- ZnAgTe2 (110) (No. 122), 6.6 Å thick layer: DFT-r2SCAN E_vac − EF 5.68 eV
- NiCoBaP2 (100) (No. 119), 7.6 Å thick layer: DFT-HSE06 E_vac − EF 3.57 eV
- NiPS (100) (No. 14), 11.0 Å thick layer: HISS E_vac − EF 5.42 eV
- BaAuSn, (100) film, about 10 Å thick (on the ordered crystal's own axes), with Sb for the outermost Sn: DFT-r2SCAN E_vac − EF 3.01 eV
- IrCo2Al, (110) film, about 7 Å thick: DFT-PBEsol E_vac − EF 5.02 eV
- MgY3Ir3Zn2 (Amm2), (010) surface, 18.3 Å film: SG4 E_vac − EF 2.84 eV
- Pt2Co (001) (No. 141), 17.2 Å thick layer: DFT-r2SCAN E_vac − EF 5.18 eV
- TiPdSi (Pnma), (010) surface, 3.7 Å film: HISS+SOC E_vac − EF 4.61 eV
- ZnPdSr2 (11-20) (No. 160), 8.8 Å thick layer: DFT-PBEsol E_vac − EF 2.95 eV
- NbO2 (010) (No. 2), 8.6 Å thick layer: optB88-vdW E_vac − EF 4.78 eV
- CuNiSr2 (11-20) (No. 160), 6.2 Å thick layer: DFT-HSE06 E_vac − EF 2.92 eV
- Cu2Pt3 (0001) (No. 166), 10.8 Å thick layer: DFT-HSE06 (remark: doubtful) E_vac − EF 5.81 eV
- Ti4SiC2Sb (11-20) (No. 187), 7.8 Å thick layer: DFT-PBEsol E_vac − EF 3.81 eV
- Ga3PdSc2 (10-10) (No. 194), 9.1 Å thick layer: DFT-HSE06 E_vac − EF 3.36 eV
- Zn5Cu4Ag (110) (No. 123), 8.1 Å thick layer: DFT-PBEsol E_vac − EF 4.59 eV
- AgNiSe3, thin film exposing the (010) face, ~12 Å thick, indexed on the ordered crystal's axes: DFT-HSE06 E_vac − EF 5.21 eV
- V4NiGa (Cmmm), (010) surface, 18.6 Å film: DFT-PBEsol E_vac − EF 5.27 eV
- TaCs2F2Br4 (110) (No. 12), 6.1 Å thick layer: BEEF-vdW E_vac − EF 3.60 eV
- AlGaInSb3 (010) (No. 38), 8.7 Å thick layer: DFT-r2SCAN E_vac − EF 4.47 eV
- ReMo2WSe8 (No. 6), 2D slab, 1L nanosheet: rev-vdW-DF2 E_vac − EF 3.90 eV
- Nb8In (I4/mmm), (110) surface, 20.8 Å film: rMS-RPBEl E_vac − EF 4.38 eV
- Rh5RuY6 (010) (No. 65), 21.5 Å thick layer: r2SCAN+SOC E_vac − EF 3.60 eV
- Sn2TaHf2Se10 (No. 12), 2D slab, N = 2 layers: DFT-PBEsol (remark: doubtful: the cells may differ in a second way, such as a distortion that only some of them made, so their differences needn't come from the stated change) E_vac − EF 5.51 eV
- Ag2Sr2Ge (010) (No. 15), 8.9 Å thick layer: DFT-PBEsol E_vac − EF 2.94 eV
- Y4RuCu3, (110) film, about 7 Å thick, with Ni for the outermost Cu: DFT-r2SCAN E_vac − EF 3.38 eV
- Cu2NiSc3 (010) (No. 65), 13.4 Å thick layer: DFT-PBEsol E_vac − EF 3.50 eV
- In2ZnLa3 (10-10) (No. 164), 14.1 Å thick layer: r2SCAN+D3(BJ)+SOC E_vac − EF 3.08 eV
- AuCo2Hf2 (100) (No. 127), 10.4 Å thick layer: HLE17 E_vac − EF 4.07 eV
- Sr2MgSn (Fm-3m), (110) surface, 17.0 Å film: DFT-r2SCAN E_vac − EF 2.90 eV
- InTiHf3 (001) (No. 63), 8.7 Å thick layer: DFT-PBEsol E_vac − EF 4.04 eV
- CoRhMnTi (110) (No. 216), 4.2 Å thick layer: DFT-r2SCAN (remark: doubtful) E_vac − EF 4.33 eV
- GaRuHf (10-10) (No. 189), 12.1 Å thick layer: AM05 E_vac − EF 3.95 eV